Computed values

## tetragonal La5Ag4Cu (P4/mmm, no. 123), (101) surface plane, 7.2 Å film
r2SCAN results
avg. NN distance r_NN: 2.994 Å
height difference between the highest and lowest nuclei in the film: 6.235 Å
minimum distance between any two atoms: 2.600 Å

## tetragonal In2GaAsSb2 (I-4m2, no. 119), (100) surface plane, 11.0 Å film
r2SCAN results
avg. NN distance r_NN: 2.655 Å
height difference between the highest and lowest nuclei in the film: 9.588 Å
minimum distance between any two atoms: 2.604 Å

## orthorhombic HfZrBi (Pnma, no. 62), (100) surface plane, 11.2 Å film
r2SCAN results
avg. NN distance r_NN: 2.963 Å
height difference between the highest and lowest nuclei in the film: 9.498 Å
minimum distance between any two atoms: 2.874 Å

## TiPd, slab model of the (100) surface, about 11 Å thick, with Pt for the outermost Pd
PBEsol results
avg. NN distance r_NN: 2.638 Å
out-of-plane distance between the outermost atoms: 9.228 Å
distance from a substituent to the closest unsubstituted atom of the slab: 2.575 Å

## orthorhombic NbNiB2 (Pnma, no. 62), (001) surface plane, 12.2 Å film
r2SCAN results
avg. NN distance r_NN: 1.988 Å
height difference between the highest and lowest nuclei in the film: 10.82 Å
minimum distance between any two atoms: 1.710 Å

## Ti2Bi (I4/mmm), (100) surface, 4.1 Å film
r2SCAN results
avg. NN distance r_NN: 2.770 Å
height difference between the highest and lowest nuclei in the film: 3.090 Å
minimum distance between any two atoms: 2.732 Å

## Hg3ZnS4, (010) film, about 8 Å thick (on the ordered crystal's own axes), with Te for the outermost S
PBEsol results
avg. NN distance r_NN: 2.438 Å
out-of-plane distance between the outermost atoms: 7.627 Å
distance from a substituent to the closest unsubstituted atom of the slab: 2.554 Å

## tetragonal ScVFe2 (P4/mmm, no. 123), (110) surface plane, 8.2 Å film
r2SCAN results
avg. NN distance r_NN: 2.406 Å
height difference between the highest and lowest nuclei in the film: 6.961 Å
minimum distance between any two atoms: 2.281 Å

## Fr2TaCl6 (Fm-3m), (111) surface, 6.0 Å film
r2SCAN results
avg. NN distance r_NN: 2.691 Å
height difference between the highest and lowest nuclei in the film: 2.859 Å
minimum distance between any two atoms: 2.416 Å

## Ba2N (R-3m), (11-20) surface, 3.9 Å film
PBEsol results
avg. NN distance r_NN: 2.486 Å
height difference between the highest and lowest nuclei in the film: 2.363 Å
minimum distance between any two atoms: 2.486 Å

## MgZnO2 (I41/amd), (001) surface, 8.5 Å film
r2SCAN results
avg. NN distance r_NN: 2.097 Å
height difference between the highest and lowest nuclei in the film: 6.500 Å
minimum distance between any two atoms: 2.072 Å

## hexagonal RuIr3 (P63/mmc, no. 194), (0001) surface plane, 10.9 Å film
r2SCAN results
avg. NN distance r_NN: 2.651 Å
height difference between the highest and lowest nuclei in the film: 8.618 Å
minimum distance between any two atoms: 2.635 Å

## tetragonal Sn2HgS3 (I4/mmm, no. 139), (110) surface plane, 11.5 Å film
r2SCAN results
avg. NN distance r_NN: 2.523 Å
height difference between the highest and lowest nuclei in the film: 9.238 Å
minimum distance between any two atoms: 2.461 Å

## tetragonal Ru2Ir3Zn (P4/mmm, no. 123), (110) surface plane, 5.7 Å film
r2SCAN results
avg. NN distance r_NN: 2.581 Å
height difference between the highest and lowest nuclei in the film: 4.183 Å
minimum distance between any two atoms: 2.559 Å

## tetragonal Rh3Cu4 (I4/mmm, no. 139), (110) surface plane, 9.4 Å film
r2SCAN results
avg. NN distance r_NN: 2.503 Å
height difference between the highest and lowest nuclei in the film: 7.500 Å
minimum distance between any two atoms: 2.441 Å

## MgSeO4 (I-4), (100) surface, 13.5 Å film
PBEsol results
avg. NN distance r_NN: 1.697 Å
height difference between the highest and lowest nuclei in the film: 12.74 Å
minimum distance between any two atoms: 1.601 Å